1. Sr-Zr co-doped wurtzite GaN with 4.17% Sr and 4.17% Zr on the cation sites, zero external stress, single Ga44Sr2Zr2N48 SQS cell, concerted ferroelectric switching via layered hexagonal geometry: r²SCAN (remark: the same calculation in r2SCAN+rVV10 missed its lab check; real films switch at far lower fields) Ec,int from the path's maximum slope, forward direction 35.8 MV/cm, homogeneous-switching coercive field from the path's steepest slope, backward 34.2 MV/cm
2. polar o-Hf0.5Zr0.5O2 co-doped on the cation sublattice with La (12.5%) and Mo (6.25%), 0 GPa, one Hf13Zr13La4Mo2O64 quasirandom supercell, spatially uniform +P to −P switching, cross-plane oxygen motion through Pbcm: r2SCAN+rVV10 (remark: this method missed its lab check; real films switch at far lower fields) Ec,int from the path's maximum slope, forward direction 15.7 MV/cm, homogeneous-switching coercive field from the path's steepest slope, backward 21.0 MV/cm
3. polar o-Hf0.5Zr0.5O2 co-doped on the cation sublattice with Ba (3.12%) and W (3.12%), 0 GPa, one Hf15Zr15BaWO64 quasirandom supercell, spatially uniform +P to −P switching, cross-plane oxygen motion through Pbcm: DFT-LDA (remark: the same calculation in r2SCAN+rVV10 missed its lab check; real films switch at far lower fields) Ec,int from the path's maximum slope, forward direction 15.7 MV/cm, homogeneous-switching coercive field from the path's steepest slope, backward 18.8 MV/cm
4. wurtzite AlN doped with 8.33% Y on the cation sites, (0001) epitaxial film, biaxial strain of 0%, alloy modelled by one Al44Y4N48 SQS, spatially uniform P reversal passing through hexagonal BN-like layers: GGA-PBEsol (remark: the same calculation in r2SCAN+rVV10 missed its lab check; real films switch at far lower fields) Ec,int from the path's maximum slope, forward direction 31.8 MV/cm, homogeneous-switching coercive field from the path's steepest slope, backward 31.9 MV/cm